As_Si at the Σ11 (113)[11̄0] symmetric tilt grain boundary in CaF2-type CoSi₂, substituting on the most open Si site, one solute atom per 0.94 nm²
functional: r²SCAN
remark: not checked against measurements
bulk-to-segregation-site energy difference for the solute, substitutional in bulk CoSi₂ as reference (negative = exothermic segregation): -0.14 eV

P substituting for Co at the coincidence interface of Si-terminated CoSi2(111) with N-terminated WC-type TaN(0001), substituting on the most open Co site, one solute atom per 0.86 nm², matched at 7:12 surface cells, rotated by 10.9°, TaN strained by -2.2% and -2.2%
functional: r²SCAN
remark: not checked against measurements; an idealized interface, with no sites tried inside the TaN; a lower structure may exist; the clean interface may be only metastable
bulk-to-segregation-site energy difference for the solute, substitutional in bulk CoSi₂ as reference (negative = exothermic segregation): 0.14 eV

Al substituting for Co at the coincidence interface of Si-terminated CoSi2(111) with Ru(0001), one solute atom per 0.86 nm², matched at 7:13 surface cells, rotated by 5.2°, Ru strained by 2% and 2%
functional: GGA-PBEsol
remark: not checked against measurements; an idealized interface, with no sites tried inside the Ru
ΔE_seg for the lowest-energy segregation site, bulk CoSi₂ substitutional reference (negative = attractive): -1.96 eV

Al substituting for Co at the coincidence interface of Si-terminated CoSi2(111) with β-Si3N4(0001), one solute atom per 0.49 nm², matched at 4:1 surface cells, rotated by 0°, Si3N4 strained by -1.2% and -1.2%
functional: RPBE
remark: not checked against measurements; an idealized interface, with no sites tried inside the Si3N4
ΔE_seg for the lowest-energy segregation site, bulk CoSi₂ substitutional reference (negative = attractive): -1.06 eV

Si substituting for Co at the coincidence interface of Si-terminated CoSi2(111) with Ti(0001), one antisite atom per 0.86 nm², matched at 7:12 surface cells, rotated by 10.9°, Ti strained by -2.2% and -2.2%
functional: r²SCAN
remark: not checked against measurements; an idealized interface, with no sites tried inside the Ti; the partner has distorted; the host has moments that may be an artifact; the interface was relaxed in a higher electronic state
ΔE_seg for the lowest-energy segregation site, bulk CoSi₂ substitutional reference (negative = attractive): -0.16 eV